DFT results

## IrZrP [Pnma], sulfur atom occupying a phosphorus lattice site, 1/8 substitution
r2SCAN meta-GGA results
substitutional energy: 1.38 eV

## W2Se3Te [P2/m], sheet, 1 layer
sX-LDA results
remark: doubtful
electron affinity (EA): 4.09 eV

## IrSr2O3, (100) slab, around 7 Å in thickness, indices relative to the ordered structure's axes, outermost Ir exchanged for Co
HSE06 hybrid DFT results
remark: doubtful
vacuum work function: 2.73 eV

## BiSbSeTe2 [R-3m], two-dimensional structure, 2 monolayers
HISS+SOC results
valence band maximum below the vacuum level: 5.40 eV

## BiSrBaAt [R3m], (11-20)-oriented surface, 7.5 Å thick layer
r²SCAN+D4+SOC results
remark: doubtful: it includes the strain energy of another functional's geometry
specific surface energy: 0.57 J m-2

## L10 NiCo, (110)-oriented surface, 8.6 Å thick layer
r²SCAN+SOC results
density of electronic states g(E) within roughly 0.2 eV on either side of the Fermi level: 0.838 states/eV per atom
largest atomic spin magnetic moment: 2.103 μB
max. abs. orbital moment on a single atom: 0.084 μB

## Ir3Ti4 [P63/m], neutral iridium-on-titanium antisite defect (next to 5 Ir and 7 Ti), supercell size: 28 atoms, chemical potential limit: Ti-rich
SevenNet-l3i5 (machine-learned potential) results
E_f: 1.10 eV

## Zn2MgSe3 [I-4m2], (100)-oriented surface, 4.0 Å thick layer
HSE03 results
computed Eg: 3.35 eV